Computed values

We ran r2SCAN ΔSCF on r2SCAN+rVV10 geometries on a Hf atom (bonded to 4 Br, and to 2 O of the surface) of intact adsorbed HfBr4 on amorphous HfO2 with 6.7 OH per nm² (coverage 0.84 per nm²) (remark: its lab check passed, but had no case like this; one small patch, and a learned potential made the glass; less sure for a transition metal in a compound) and found that its XPS chemical shift of Hf 4f7/2 from the substrate component is 1.09 eV, its Hf 4f7/2 initial-state shift vs. the substrate line is 1.15 eV and its screening component of the substrate-referenced hafnium 4f7/2 binding-energy shift is -0.06 eV.